{"compound": "Zn occupying Cu sites at the (211) twin boundary of θ-CuAl2", "system": "one solute atom per 0.74 nm²", "method": "DFT (PBEsol)", "remark": "not checked against measurements", "segregation energy from a substitutional site in bulk CuAl2 (negative if bound) (most stable site) [eV]": -0.18}
{"compound": "Co substituting for Al at the coincidence interface of Al-terminated θ-CuAl2(001) with Ti(0001)", "system": "one solute atom per 1.08 nm², matched at 3:15 surface cells, rotated by 15°, Ti strained by 0.1% and -3.6%", "method": "r2SCAN meta-GGA", "remark": "not checked against measurements; an idealized interface, with no sites tried inside the Ti; the partner has distorted; may depend strongly on the coverage; the host has moments that may be an artifact; the interface was relaxed in a higher electronic state", "segregation energy from a substitutional site in bulk CuAl2 (negative if bound) (most stable site) [eV]": -1.02}
{"compound": "S substitution for Al at the Al-terminated θ-CuAl2(001) ∥ Ta-terminated WC-type TaN(0001) CSL interface", "system": "substituting for Al 1.1 Å from the interface plane, one solute atom per 1.08 nm², matched at 3:15 surface cells, rotated by 15°, TaN strained by 0.1% and -3.7%", "method": "r2SCAN meta-GGA", "remark": "not checked against measurements; an idealized interface, with no sites tried inside the TaN", "segregation energy from a substitutional site in bulk CuAl2 (negative if bound) [eV]": -0.64}